| Formula | Case | Functional | Remark | Result |
|---|---|---|---|---|
| amorphous In-Ga-Zn oxide (In:Ga:Zn = 5:1:6) | Zn atom (bonded to 4 O at 1.89 to 2.12 Å), defect-free, quenched sample 3 | LAK on r²SCAN geometries | such values missed their lab check; a learned potential made the glass | ⁶⁷Zn NQCC (C_Q) 28.0 MHz |
| a-In–Ga–Zn–O with cation ratio In:Ga:Zn = 2:1:1 | Zn atom (bonded to 4 O; 3.96 Å from the defect) at interstitial H (charge +1; as a hydroxyl; nearest metals In at 2.6 Å, Ga at 2.6 Å, In at 2.6 Å, Ga at 2.6 Å and In at 2.9 Å) | HSE06 on r²SCAN geometries | such values missed their lab check; a learned potential made the glass; includes a lasting rearrangement of the glass | ⁶⁷Zn NQCC (C_Q) 29.2 MHz |
| a-In–Ga–Zn–O with cation ratio In:Ga:Zn = 1:1:2 | Zn atom (bonded to 4 O; 2.43 Å from the defect) at interstitial H (charge -1; as a hydroxyl; nearest metals Zn at 2.4 Å, Zn at 2.5 Å, In at 2.7 Å, Zn at 2.8 Å and Zn at 3.3 Å) | HSE06 on r²SCAN geometries | such values missed their lab check; a learned potential made the glass; metals trap two of the electrons, and in HSE06 such forms are almost never as stable as charge +1; includes a lasting rearrangement of the glass | ⁶⁷Zn NQCC (C_Q) 18.3 MHz |
| a-In-Zn-O (cation ratio In:Zn = 1:2) | Zn atom (bonded to 4 O; 3.57 Å from the defect) at an O vacancy holding one H (charge +1; as H on metal; the missing O was bonded to 3 In and 1 Zn; nearest metals Zn at 2.1 Å, In at 2.1 Å, In at 2.6 Å, In at 3.1 Å and In at 3.2 Å) | DFT-r2SCAN | such values missed their lab check; a learned potential made the glass; the sign means little, as η is near 1 | ⁶⁷Zn NQCC (C_Q) -26.3 MHz; quadrupole asymmetry parameter η 0.92 |